Q: What does dielectric-dependent PBE0 give for a-Sc₀.₆Mg₀.₄O₁.₃/GaN (remark: a learned potential made the glass)?
A: The calculated insulator gap is 6.054 eV.

Q: What does r2SCAN+rVV10 with HSE06 band edges give for orthorhombic Zn₂PN₃(100)/cubic AlSb(110)?
A: The valence offset (film less substrate) is -1.59 eV and the conduction offset (film less substrate) is 1.07 eV.

Task: estimate the r2SCAN+rVV10 result for an orthorhombic PbZrO₃(100)/SiO₂(100) (P4₁2₁2) junction.
Answer: shortest distance across 1.59 Å

Task: estimate the r2SCAN with HSE06's opening result for amorphous SiO₂/predominantly crystalline HfO₂ with an oxide layer of 75% zirconium and 25% mercury (remark: a learned potential made the glass).
Answer: calculated slab gap 3.809 eV

Q: What does r2SCAN with hybrid band edges give for amorphous Hf0.7Ge0.3O2 on GaN (remark: a learned potential made the glass; this method failed a lab check: barrier for electrons)?
A: The electron barrier is 1.861 eV.

Task: estimate the r2SCAN with HSE06 band edges result for the Si(111)/Y₅Si₃ interface, with Al segregated at the interface (remark: this method failed its lab check).
Answer: electron barrier 0.34 eV and hole barrier 0.78 eV

Q: What does r2SCAN+rVV10 give for a cubic LiGa(110)/cubic BP(110) junction (remark: this method failed a lab check: work of separation)?
A: The work of separation is 1.77 J/m².

Task: estimate the r2SCAN+rVV10 with HSE06 band edges result for Pnma LaRhO3(001) on Fm-3m PbTe(110).
Answer: valence offset (film less substrate) -1.17 eV

Task: estimate the r2SCAN+rVV10 result for a NiAl(110) coating on Mo-terminated MoC(0001).
Answer: work of separation 4.07 J/m², work of adhesion (at most twice the metal's surface energy) 4.00 J/m², contact angle 0 degrees and spacing 2.25 Å

Task: estimate the r²SCAN result for crystalline Nb on amorphous ZrO2 (remark: a learned potential made the glass).
Answer: work function of the parted electrode 3.688 eV and unrelaxed work of separation 3.331 J/m²

Task: estimate the dielectric-dependent PBE0 result for a-Zr₀.₈Ca₀.₂O₁.₈/GaN (remark: a learned potential made the glass).
Answer: calculated insulator gap 5.817 eV

Q: What does r2SCAN+rVV10 give for WSeTe on CdPSe3?
A: The binding energy is 15.07 meV/Å², the spacing is 3.709 Å and the interface dipole is 0.002 eV.